Calculated properties

## Ga$_2$SeTe$_2$ (Cc, No. 9), (0 1 0) surface, 7.0 Å slab
PET-MAD-S 1.6 (machine-learned potential) results
surface energy: 0.51 J/m²

## Cd$_2$BeSeTe$_2$ (I-4m2, No. 119), (1 0 0) surface, 10.6 Å slab
HSE06 results
surface energy: 0.28 J/m²

## Tl2ZrBr6 (C2/m), (001) surface, 12.2 Å film
r2SCAN results
surface energy: 0.07 J/m²

## Ba$_3$NF$_3$ (P2$_1$/m, No. 11), (0 1 0) surface, 10.0 Å slab
r²SCAN+D3(BJ)-ATM+SOC results
remark: doubtful: it includes the strain energy of another functional's geometry
surface energy: 0.65 J/m²

## Sc$_4$AsSe$_3$ (I4/mmm, No. 139), (1 0 0) surface, 5.4 Å slab
vdW-DF2 results
remark: doubtful: it includes the strain energy of another functional's geometry
surface energy: 0.36 J/m²

## WYN$_2$ (Pnma, No. 62), (0 0 1) surface, 10.4 Å slab
rev-vdW-DF2 results
remark: doubtful: it includes the strain energy of another functional's geometry
surface energy: 2.66 J/m²

## Ba2SH2 (P-3m1), (11-20) surface, 8.9 Å film
PET-OMAD-S (machine-learned potential) results
surface energy: 0.51 J/m²

## In2Se (P63/mmc), (0001) surface, 22.5 Å film
r²SCAN-L results
remark: doubtful: it includes the strain energy of another functional's geometry
surface energy: 0.12 J/m²

## AgBaP (P6$_3$/mmc, No. 194), (11-20) surface, 6.6 Å slab
SevenNet-l3i5 (machine-learned potential) results
surface energy: 0.62 J/m²

## GaIn$_2$Sc$_2$N$_5$ (C2/m, No. 12), (1 0 0) surface, 18.4 Å slab
r²SCAN+SOC results
surface energy: 2.77 J/m²

## RuWB$_4$ (P-6m2, No. 187), (11-20) surface, 5.8 Å slab
r2SCAN results
surface energy: 3.17 J/m²

## NbZr$_5$C$_5$ (C2/m, No. 12), (1 0 0) surface, 4.9 Å slab
SevenNet-0 (machine-learned potential) results
remark: doubtful
surface energy: 3.25 J/m²

## Pt$_2$B (Pnnm, No. 58), (0 1 0) surface, 8.4 Å slab
vdW-DF3-opt1 results
remark: doubtful: it includes the strain energy of another functional's geometry
surface energy: 2.28 J/m²

## AgMoZr₆(100) surface (C2/m, no. 12), 4.7 Å thick
PET-OMat-S (machine-learned potential) results
surface energy: 1.30 J/m²

## NiSi$_2$ (Fm-3m, No. 225), (3 1 1) surface, 19.5 Å slab
r2SCAN results
surface energy: 1.41 J/m²

## Cu$_8$Pt (I4/mmm, No. 139), (0 0 1) surface, 5.4 Å slab
HSE06 results
remark: doubtful: it includes the strain energy of another functional's geometry
surface energy: 1.45 J/m²

## α-V$_2$Cu$_3$O$_8$, (0 0 1) surface, 6.1 Å slab
PBEsol results
remark: doubtful
surface energy: 0.38 J/m²

## Ti$_2$CaSrO$_6$ (I-42m, No. 121), (1 0 0) surface, 10.8 Å slab
TPSS results
remark: doubtful: it includes the strain energy of another functional's geometry
surface energy: 0.99 J/m²

## Hf$_5$N$_4$ (I4/m, No. 87), (1 0 0) surface, 10.6 Å slab
r²SCAN+D3(BJ) results
remark: doubtful: it includes the strain energy of another functional's geometry
surface energy: 2.64 J/m²

## AlTi$_2$ (P-62m, No. 189), (10-10) surface, 17.3 Å slab
LDA results
remark: doubtful: it includes the strain energy of another functional's geometry
surface energy: 2.03 J/m²

## Ni$_8$Fe$_3$ (C2/m, No. 12), (1 1 0) surface, 9.5 Å slab
HSE06 results
remark: doubtful: it includes the strain energy of another functional's geometry
surface energy: 2.30 J/m²

## MoV$_{11}$ (Immm, No. 71), (0 0 1) surface, 19.0 Å slab
vdW-DF3-opt2 results
remark: doubtful: it includes the strain energy of another functional's geometry
surface energy: 2.81 J/m²

## Pd4CuSn (C2/m), (010) surface, 8.6 Å film
LDA results
remark: doubtful: it includes the strain energy of another functional's geometry
surface energy: 2.03 J/m²

## CuZr$_2$Ge$_4$ (Cmcm, No. 63), (0 0 1) surface, 5.6 Å slab
PET-OMat-S (machine-learned potential) results
surface energy: 1.45 J/m²

## Co$_7$Rh$_3$ (Amm2, No. 38), (1 1 0) surface, 5.8 Å slab
HISS results
remark: doubtful: it includes the strain energy of another functional's geometry
surface energy: 1.33 J/m²

## Ba6Sr2Pd (Fm-3m), (111) surface, 14.4 Å film
HSE06 results
remark: doubtful: it includes the strain energy of another functional's geometry
surface energy: 0.26 J/m²

## Rh2Pt (P-3m1), (0001) surface, 19.9 Å film
PBEsol results
surface energy: 2.66 J/m²

## Hg$_3$Cd$_2$S$_3$Se$_2$ (Imm2, No. 44), (0 1 0) surface, 4.2 Å slab
PBEsol results
surface energy: 0.22 J/m²

## Sn$_4$AgPd$_2$ (R-3m, No. 166), (10-11) surface, 11.2 Å slab
r2SCAN results
surface energy: 0.67 J/m²

## BiIn (P4/nmm, No. 129), (1 0 1) surface, 6.9 Å slab
HSE06 results
remark: doubtful: it includes the strain energy of another functional's geometry
surface energy: 0.26 J/m²

## NiCoRu (I4mm, No. 107), (1 1 0) surface, 10.8 Å slab
HSE03 results
remark: doubtful: it includes the strain energy of another functional's geometry
surface energy: 1.94 J/m²

## Ag$_2$CaSiSe$_4$ (I222, No. 23), (1 0 0) surface, 10.6 Å slab
r²SCAN+D3(BJ) results
remark: doubtful: the cells may differ in a second way, such as a distortion that only some of them made, so their differences needn't come from the stated change
surface energy: 0.38 J/m²